When the etch step (*O)2Si(OH)2 + HCl(g) → (*O)SiCl(OH)2 + *OH (HCl breaking the Si-O back bond) on a-SiO2 surface, OH coverage 4.1 nm⁻² (starting geometry around one Si atom: Si-O bonds of 1.60, 1.63, 1.64 and 1.64 Å, in a cell of 1.45 nm²) is calculated with transition-state theory on rev-vdW-DF2//r2SCAN+rVV10 (remark: r2SCAN+rVV10 missed its lab check on barriers; one patch of a glass that a learned potential made; one site of one small amorphous model; the surface is metastable, as it has a lower form), the log10 r (r in s⁻¹ per free site) from the gas phase at 1 Torr, 25 °C is -17.1, the log10 r (r in s⁻¹ per free site) from the gas phase at 1 Torr, 250 °C is -8.7, the log10 r (r in s⁻¹ per free site) from the gas phase at 1 Torr, 600 °C is -4.2, the log10 of the kinetic constant in s⁻¹ for the adsorbed molecule passing over the barrier at 25 °C is -12.1, the log10 of the kinetic constant in s⁻¹ for the adsorbed molecule passing over the barrier at 250 °C is -1.9 and the log10 of the kinetic constant in s⁻¹ for the adsorbed molecule passing over the barrier at 600 °C is 3.4. We ran PBEsol on r2SCAN+rVV10 geometries on F in place of N at the 180° domain wall on (10-10) in wurtzite GaN (the zigzag inversion boundary IDB*, charge +2, one defect per 99 Å² of wall) (remark: not checked against measurements; uncorrected for its images' field, which can attract the wall) and found that its binding energy between defect and domain wall, Eb > 0 for attraction is 0.343 eV and its magnitude of the defect energy difference between the two domains is 0.000 eV.